| Compound | Symmetry | Case | Functional | Remark | Result |
|---|---|---|---|---|---|
| interstitially incorporated Sn in amorphous In2O3 | - | total charge +4, sample mean over the set of cells | HSE06 on r²SCAN geometries | not checked against measurements; a learned potential made the glass; a lower path may be missing | barrier to migrate 10 Å from its lowest site 3.47 eV |
| amorphous HfO2 on amorphous InGa3Zn2O8 | - | O atom (bonded to 1 H at 0.97 Å and 2 Ga at 1.83 to 1.99 Å; bonded to the added H; 3.1 Å into the amorphous InGa3Zn2O8 from the interface) at Sn on Ga's site with added H (charge +2; 2.3 Å into the amorphous InGa3Zn2O8 from the interface) in a stack | r²SCAN ΔSCF on HSE06 geometries | atoms' shifts narrowly missed their lab check; one small model of the interface; includes a wider rearrangement of the stack; atoms move off their sites | core-level O 1s binding-energy shift (relative to the same atom without the defect) 1.57 eV |
| lone ruthenium adatom on the bare (-111) facet of monoclinic-phase HfO2 | - | - | r²SCAN+rVV10 | the adatom is metastable, as it's lower once it enters or rearranges the surface | distance to the nearest O atom (at its lowest site) 2.02 Å; height above the clean surface's outermost atom (at its lowest site) 0.32 Å; Bader charge (at its lowest site) 0.23 e; magnitude of its Hirshfeld spin moment (at its lowest site) 1.69 μB |
| clean β-Ga2O3(010) surface | - | F atom (bonded to 2 Ga of the surface) of reacted HF (split into F (on Ga) and H (on O)), surface concentration Γ = 0.73 nm⁻² | r²SCAN on r²SCAN+rVV10 geometries | the surface is metastable, as it has a lower form; other products may be lower | Bader charge of F (ground state) -0.73 e; Bader charge of F (with the core hole, counting its charge) -0.01 e; adsorbate's gain of Bader electrons with the core hole (which overstates the charge transfer) 0.27 |
| tetragonal strontium titanium trioxide | - | vacant O site next to H in an interstitial position, charge +1, Cs but nearly C2v symmetry, local vibrational mode: the highest of 3 | HSE06 at r²SCAN's lattice | the perfect host has unstable modes in r2SCAN; the H fills the vacancy; rough, as the stretch pulls hard on its neighbours | harmonic wavenumber (70-site cell, one k-point) 1249 cm-1 |
| homogeneous gas-phase protolytic reaction between SiH2I2 and (CH3)3CNH2 producing SiH2INHC(CH3)3 and HI | - | - | transition-state theory with Eckart tunneling on PW6B95-D3(BJ)//ωB97X-D3(BJ) | the same calculation in ωB97M-V missed its lab check on rates | log10 of the rate constant in cm³ molecule⁻¹ s⁻¹ (100 °C, high-pressure limit) -15.9; log10 of the rate constant in cm³ molecule⁻¹ s⁻¹ (200 °C, high-pressure limit) -15.8; log10 of the rate constant in cm³ molecule⁻¹ s⁻¹ (300 °C, high-pressure limit) -15.7; log10 of the rate constant in cm³ molecule⁻¹ s⁻¹ (400 °C, high-pressure limit) -15.6 |
| layered hexagonal phase of Zn0.67Mg0.33O with a calcium cation fraction of 16.7%, constrained to stay flat | - | σ = 0, single SQS configuration, Zn24Mg16Ca8O48 | r2SCAN | not checked against measurements | lattice constant a 3.536 Å; lattice constant c 4.413 Å |
| body-centered cubic elemental tantalum | - | Re–vacancy pair moving on the Ta sublattice, path: the lowest for long-range travel | PBEsol | this method missed its lab check | migration barrier at a hydrostatic volume change of -1.5% 1.976 eV; migration barrier at a hydrostatic volume change of +1.5% 1.936 eV; migration barrier at -2% biaxial strain in the (110) plane in the most favourable orientation 1.949 eV; migration barrier at +2% biaxial strain in the (110) plane in the most favourable orientation 1.872 eV; migration barrier at -1% strain under uniaxial stress along [100] in the most favourable orientation 1.960 eV; migration barrier at +1% strain under uniaxial stress along [100] in the most favourable orientation 1.951 eV |
| tantalum(III) nitride | Fm-3m | unsupported (111) film with a thickness of 0.38 nm, made, thickness 3 atomic layers, two Ta-terminated surfaces, T = 300 K, I ∥ [10-1], resolved by atomic-sphere weights | r2SCAN | - | share of the ballistic conductance (layer 1 from the top, Ta) 44.7 %; share of the ballistic conductance (layer 2 from the top, N) 10.5 % |
| HfCp2NCl adsorbed on Hf/N-terminated HfN(100) | - | - | rev-vdW-DF2 | - | net Bader charge on the adsorbate -1.21 e; work function change on adsorption (one adsorbate per 1.54 nm²) 0.15 eV; highest harmonic wavenumber of the adsorbate 3156 cm-1 |
| oxygen vacancy near the a-La2O3/a-SiO2 interface | - | 1.2 Å into the amorphous SiO2 from interface 1, total charge 0, reaction: Si-Si + a free H atom → Si• + H-Si, or a bridge of H | HSE06 | one path at one site in one model; not checked against measurements | energy of the initial state relative to the neutral site alone and a free H atom 0.00 eV; energy of the transition state relative to the neutral site alone and a free H atom 0.08 eV; energy of the final state relative to the neutral site alone and a free H atom -1.21 eV |
| (101)-oriented alpha-cristobalite SiO2 with 4.9 Q3 Si-OH surface sites per nm² | - | band of the Si-O stretch of OH bonded to Si (mixed with the bend of OH bonded to Si; motion of the slab's own bonds; 9 modes per cell) at the reacting site before the step O-H* + Hf(OiPr)4 → O-Hf(OiPr)3* + iPrOH, slab model with a cell area of 1.6 nm² | rev-vdW-DF2 | - | mean length of the stretching bonds 1.645 Å |
| Ru(0001) surface with a 1/4 ML p(2×2) oxygen adlayer in hcp hollow sites | - | F atom (bonded to S, and to Ru of the surface; one of 2 alike) of intact adsorbed SF4, surface concentration Γ = 0.99 nm⁻² | PBEsol ΔSCF on r²SCAN+rVV10 geometries | its lab check passed, but had no case like this; at best metastable, as a reacted form is lower; a bond of the surface opens | core-level F 1s binding energy (from the Fermi level, calibrated to one measured line) 683.93 eV |
| amorphous In-Zn oxide (In:Zn = 2:1) | - | O atom (bonded to 2 In and 1 Zn; to 2 In and 2 Zn without the defect; 3.13 Å from the defect) at interstitial H (charge -1; as a hydroxyl; nearest metals In at 2.4 Å, In at 2.7 Å, In at 2.7 Å, In at 3.3 Å and In at 3.4 Å) | r2SCAN | such values missed their lab check; a learned potential made the glass; it may ionize in a larger cell; metals trap two of the electrons, and in HSE06 such forms are almost never as stable as charge +1 | quadrupole coupling C_Q of ¹⁷O 2.80 MHz; field-gradient asymmetry η 0.82 |
| an O vacancy near the interface of GeO2 on Ge(001) (model 2) | - | 1.5 Å into the Ge from interface 1, total charge 0, reaction: Ge-Ge + H2O → Ge-OH + H-Ge | r²SCAN + transition-state theory with a kT/h prefactor | one path at one site in one model; not checked against measurements | log10 of the zero-point-corrected forward rate per second (at 125 °C) -11.6; log10 of the zero-point-corrected forward rate per second (at 400 °C) -1.3 |
| clean 4H-SiC(11-20) after uptake of 14.9 HF/nm² | - | reaction HF(g) → HF(surface, split or whole), in-plane supercell area: 1.07 nm2 | RPBE//r²SCAN+rVV10 | r2SCAN+rVV10 missed its lab check on metals; a rebuilt layer, which a real surface needn't reach | mean reaction energy (from zero up to this coverage) -2.29 eV; mean reaction energy (from 11.2 per nm² up to this coverage) -1.38 eV |
| gaseous SI2 | - | name: sulfur diiodide | binary-encounter-Bethe (BEB) theory on G0W0 levels//ωB97X-D3(BJ) | not checked against measurements | total electron-impact ionization cross section at 70 eV 14.7 Å²; total electron-impact ionization cross section at 100 eV 13.4 Å²; total electron-impact ionization cross section at 200 eV 9.65 Å²; total electron-impact ionization cross section at 500 eV 5.26 Å²; total electron-impact ionization cross section at 1000 eV 3.09 Å² |
| Rh | Fm-3m | Os migration by the vacancy mechanism, on Rh's site, paired with a vacancy of Rh | optB86b-vdW on r²SCAN geometries | not checked against measurements | migration barrier (in all three dimensions) 2.57 eV; top of the highest hop in which the guest moves (above the lowest guest-vacancy pair) 2.57 eV; solute-vacancy binding energy (positive if they attract) 0.02 eV |
| gaseous Nb(O)Me2 | - | name: dimethyloxoniobium | G0W0@ωB97X-D3(BJ)//ωB97X-D3(BJ) | not checked against measurements | binding energy of occupied level 1 (counted from the highest, with levels of like energy grouped) 7.7 eV; binding energy of occupied level 2 (counted from the highest, with levels of like energy grouped) 10.0 eV; binding energy of occupied level 3 (counted from the highest, with levels of like energy grouped) 10.4 eV; binding energy of occupied level 4 (counted from the highest, with levels of like energy grouped) 12.1 eV; binding energy of occupied level 5 (counted from the highest, with levels of like energy grouped) 12.1 eV; binding energy of occupied level 6 (counted from the highest, with levels of like energy grouped) 12.2 eV |
| monoclinic zirconium(IV) oxide | - | Mg substituting for Zr, overall spin moment 0 μB when the defect charge is 0, 1 μB when it is -1 | HSE06 | one charge is never the lowest (negative U); one vibration describes it poorly; from an extrapolated curve; such values missed their lab check | Huang Rhys factor (charge 0, from the geometry of charge -1) 31; Huang Rhys factor (charge -1, from the geometry of charge 0) 110 |
| aqueous [Ce(H3SiO4)(H2O)7]³⁺ + e⁻ → [Ce(H3SiO4)(H2O)7]²⁺ | - | ligand, in any protonation state: silicate | PBE0-D3(BJ)/SMD//B3LYP-D4 with no outer waters and a literature proton hydration energy | the same calculation in ωB97M-V/SMD missed its lab check; the method's mean absolute error on like measurements is 0.38 V | standard reduction potential vs SHE 1.99 V |
| the product complex of the gas-phase ligand exchange SiH2I2 + In(CH3)3 → SiHI2CH3 + InH(CH3)2 | - | singlet | ωB97X-D3(BJ) | - | Si-H distance (bond that the reaction breaks) 3.07 Å; Si-H Mayer bond order (bond that the reaction breaks) 0.04; In-C distance (bond that the reaction breaks) 3.96 Å; In-C Mayer bond order (bond that the reaction breaks) 0.00; Si-C distance (bond that the reaction forms) 1.85 Å; Si-C Mayer bond order (bond that the reaction forms) 1.17 |
| pristine NiAl(110) | - | ordered monolayer of the phosphonic acid C12H24F3O3P (R-PO(OH)2 → RPO3H* + ½ H2, R = 12,12,12-trifluorododecyl), grafting density 3.46 molecules/nm², 2 per simulation cell | BEEF-vdW on rev-vdW-DF2 geometries | this kind of calculation missed its lab check; such changes were mostly too negative | change in work function on coating -0.48 eV |
| pristine MgO(100) | - | ordered monolayer of the alcohol C8H18O (R-OH → RO* + H*, R = octyl, H* on a surface anion), grafting density 3.25 molecules/nm², 2 per simulation cell | rev-vdW-DF2 | this kind of calculation missed its lab check; protons moved, so the layer isn't quite the equation's product | monolayer thickness (from the uncoated surface's top atom to the molecules', not counting H) 7.8 Å |